Crystal; Space group; System; Theory; Result; measured
ErTlSe2; R-3m; p-type carriers; HSE; "Seebeck coefficient at 900 K (doping 1e+18 per cm³) 482 μV/K; Seebeck coefficient at 900 K (doping 1e+19 per cm³) 287 μV/K; Seebeck coefficient at 900 K (doping 1e+20 per cm³) 121 μV/K"; -
MgNaAs; P4/nmm; n-type conduction; r²SCAN + SOC; "Seebeck coefficient at 900 K (doping 1e+18 per cm³) -440 μV/K; Seebeck coefficient at 900 K (doping 1e+19 per cm³) -254 μV/K; Seebeck coefficient at 900 K (doping 1e+20 per cm³) -145 μV/K"; -
Au3Ag2; I4/mmm; -; r²SCAN; phonon-limited resistivity at 300 K 3.1 μΩ cm; -
TiAu2Cs2Te4; C222; -; r²SCAN+rVV10; "energy above hull 0.0 meV/atom; cohesive energy 3.51 eV/atom; density 6.61 g/cm³; formation energy with spin-orbit coupling -0.823 eV/atom"; -
Ba3OS2; P-3m1; -; r²SCAN+rVV10 and r²SCAN; "strongest infrared line 111 cm-1; strongest infrared line's intensity 1664 km/mol; total infrared intensity 3083 km/mol; highest polar longitudinal frequency 331 cm-1"; -
VCaO2; R-3m; temperature: 600 K; r²SCAN+U; "median free path (heat carriers) 19 nm; median speed (heat carriers) 4.0 km/s; median lifetime (heat carriers) 4.4 ps"; -
AgGaGeSe4; I-4; -; r²SCAN+rVV10; "energy above hull 0.0 meV/atom; cohesive energy 3.45 eV/atom; density 5.41 g/cm³"; AgGaGeSe4 (tetragonal, I-42d): density 5.389 g/cm³ (calculated from X-ray cell)
triclinic WO3; P-1; holes; r²SCAN + SOC; "Seebeck coefficient at 900 K (doping 1e+18 per cm³) 862 μV/K; Seebeck coefficient at 900 K (doping 1e+19 per cm³) 664 μV/K; Seebeck coefficient at 900 K (doping 1e+20 per cm³) 466 μV/K; Seebeck coefficient at 900 K (doping 1e+21 per cm³) 270 μV/K"; -